body-centered tetragonal In(110)/orthorhombic BaI2(100) interface by r2SCAN+rVV10 with HSE06 band edges (remark: this method failed a lab check: a barrier's change between two metals on one substrate) → n-type Schottky barrier 1.35 eV, p-type Schottky barrier 2.55 eV